Within transition-state theory on r2SCAN+rVV10, the reaction Hf(NMe2)4 → C8H23HfN4* + H* (by C-H scission; Hf(NMe2)4 = tetrakis(dimethylamido)hafnium) at a full inhibitor layer of butyltrihydroxysilane (bound by Si(nBu)(OH)3 → SiC4H11O3* + ½ H2; 5.4 per nm²) on Cu (111), bare (at a gas pressure of 10 Pa, in a 1.48 nm² simulation cell) (remark: not checked against measurements; a surface atom is drawn up, over an unknown barrier; from a constrained structure, not a true saddle; the reference layer relaxed to a lower form; with estimated vibrations) is found to have an Arrhenius parameter Ea for the rate constant from the adsorbed state at 250 °C of 3.25 eV, a log₁₀ of the Arrhenius prefactor for the surface reaction starting from the adsorbed state, in s⁻¹, at 250 °C of 9.9, a base-10 logarithm of the unimolecular rate constant from the adsorbed state in s⁻¹ at 250 °C of -21.4 and a log10 of the reactive sticking coefficient at 250 °C of -36.3. The reaction O-H* + MoO2(acac)2 → O-MoO2(acac)* + Hacac (MoO2(acac)2 = bis(acetylacetonato)dioxomolybdenum) at a full inhibitor layer of (dimethylamino)trimethylsilane (bound by SiMe3(NMe2) + H* → SiC3H9* + C2H7N; 2.7 per nm²) on a-Al2O3 with a surface OH coverage of 7.2 per nm² (at a gas pressure of 10 Pa, in a 1.11 nm² simulation cell) was studied in transition-state theory on optB88-vdW//r2SCAN+rVV10 (remark: not checked against measurements; from a constrained structure, not a true saddle; one patch of a glass that a learned potential made; the slab has a lower form; the true top may be higher; with estimated vibrations), where its Arrhenius parameter Ea for the rate constant from the adsorbed state at 250 °C equals 1.24 eV, its base-10 logarithm of the unimolecular rate constant from the adsorbed state in s⁻¹ at 250 °C equals -1.8, its log10(k_−1/s⁻¹) for the reverse step at 250 °C equals 1.4 and its log10 of the reactive sticking coefficient at 250 °C equals -10.1. The reaction O-H* + HfCp(NMe2)3 → O-Hf(C5H5)(NMe2)2* + HNMe2 (HfCp(NMe2)3 = (cyclopentadienyl)tris(dimethylamido)hafnium) at a full inhibitor layer of 1-hexyne (bound by BuCCH + OH* → C6H9* + H2O; 5.0 per nm²) on a-HfO2 with a surface OH coverage of 6.7 per nm² (at a gas pressure of 10 Pa, in a 1.19 nm² simulation cell) was studied in transition-state theory on r2SCAN+rVV10 (remark: not checked against measurements; from a constrained structure, not a true saddle; one patch of a glass that a learned potential made; with estimated vibrations), where its Arrhenius parameter Ea for the rate constant from the adsorbed state at 250 °C equals 7.75 eV, its log₁₀ of the Arrhenius prefactor for the surface reaction starting from the adsorbed state, in s⁻¹, at 250 °C equals 8.1, its base-10 logarithm of the unimolecular rate constant from the adsorbed state in s⁻¹ at 250 °C equals -66.5 and its log10 of the reactive sticking coefficient at 250 °C equals -78.9. Within transition-state theory on optB88-vdW//r2SCAN+rVV10, the reaction Ru(tmm)(CO)3 → Ru(tmm)(CO)2* + CO* (Ru(tmm)(CO)3 = tricarbonyl(trimethylenemethane)ruthenium) at a full inhibitor layer of phenol (bound by phenol → C6H5O* + ½ H2; 5.6 per nm²) on clean TiN(100) surface (at a gas pressure of 10 Pa, in a 1.78 nm² simulation cell) (remark: not checked against measurements; a surface atom is drawn up, over an unknown barrier; from a constrained structure, not a true saddle; with estimated vibrations) is found to have an Arrhenius parameter Ea for the rate constant from the adsorbed state at 250 °C of 5.99 eV, a base-10 logarithm of the unimolecular rate constant from the adsorbed state in s⁻¹ at 250 °C of -46.4 and a log10 of the reactive sticking coefficient at 250 °C of -59.9.